DFT results

## Mn7Fe (Fm-3m), neutral Mn vacancy (next to 12 Mn), 32-atom cell
BEEF-vdW results
remark: doubtful
DOS within ~0.4 eV of E_F: 1.450 states/eV per atom
spin polarisation in the vicinity of the Fermi level: -3.75 %
net spin magnetisation per cell: 2.94 μ_B
highest spin moment of any atom: 1.409 μ_B